[GFN1-xTB (tight binding)] BP, 2D sheet: mean in-plane Young's modulus of the sheet = 124.5 N/m
[r2SCAN] Al4Ga2Se3S3, 2D sheet: mean in-plane Young's modulus of the sheet = 80.69 N/m
[MACE-MPA-0+D3(BJ) (machine-learned potential)] ScBiSb2Te6, 2D sheet: mean in-plane Young's modulus of the sheet = 49.76 N/m, energy of mixing from BiSbTe3 and ScSbTe3 as such sheets = 5.055 meV/atom
[LDA] B4PN3, 2D sheet: mean in-plane Young's modulus of the sheet = 217.7 N/m
[r2SCAN] C, 2D sheet (remark: doubtful: the k-mesh, or the interpolation on it, may be too coarse): mean in-plane Young's modulus of the sheet = 60.41 N/m
[PBEsol] Ta3NbS8, sheet: mean in-plane Young's modulus of the sheet = 99.50 N/m
[PET-MAD-S 1.6 (machine-learned potential)] Hf3Se2S4, 2D sheet: mean in-plane Young's modulus of the sheet = 67.76 N/m
[CHGNet 0.3.0 (machine-learned potential)] Hf3S3Te2Se, 2D sheet: mean in-plane Young's modulus of the sheet = 28.03 N/m
[PET-OMat-S (machine-learned potential)] HAlSO, 2D sheet: mean in-plane Young's modulus of the sheet = 140.2 N/m
[PBEsol] Si, sheet: mean in-plane Young's modulus of the sheet = 70.04 N/m
[PET-OMat-S+D3(BJ) (machine-learned potential)] Al3BP4, 2D sheet: mean in-plane Young's modulus of the sheet = 66.62 N/m
[PBEsol] In3AlGa2S3Se3, 2D sheet: mean in-plane Young's modulus of the sheet = 62.85 N/m
[SevenNet-l3i5 (machine-learned potential)] Hf2ZrSe3S3, 2D sheet: mean in-plane Young's modulus of the sheet = 56.86 N/m
[PET-OMat-S (machine-learned potential)] SnC, 2D sheet: mean in-plane Young's modulus of the sheet = 92.32 N/m
[PBEsol] In5GaSe3Te2S, sheet: mean in-plane Young's modulus of the sheet = 50.54 N/m
[r2SCAN] Al2TeS, 2D sheet: mean in-plane Young's modulus of the sheet = 72.56 N/m
[PET-OMAD-S (machine-learned potential)] TaWS4, 2D sheet: mean in-plane Young's modulus of the sheet = 101.5 N/m
[r2SCAN+rVV10] HfTe2, 2D sheet (remark: doubtful: differences from other cells or methods may come from unequal k-meshes, smearings or other settings): mean in-plane Young's modulus of the sheet = 53.33 N/m
[PBE] Hf2SeS3, 2D sheet: mean in-plane Young's modulus of the sheet = 74.54 N/m
[PET-OMat-S+D3(BJ) (machine-learned potential)] GaAlTe2, 2D sheet: mean in-plane Young's modulus of the sheet = 57.29 N/m
[PET-MAD-S 1.6 (machine-learned potential)] Hf3Se5S, 2D sheet: mean in-plane Young's modulus of the sheet = 63.54 N/m
[PET-OMAD-S (machine-learned potential)] InGa3Te2SeS, 2D sheet: mean in-plane Young's modulus of the sheet = 52.88 N/m, energy of mixing from In4Te2SeS and Ga4Te2SeS as such sheets = 16.21 meV/atom
[PBEsol] Al6Te3Se2S, sheet: mean in-plane Young's modulus of the sheet = 63.72 N/m
[r2SCAN] InGaSeTe, sheet: mean in-plane Young's modulus of the sheet = 53.70 N/m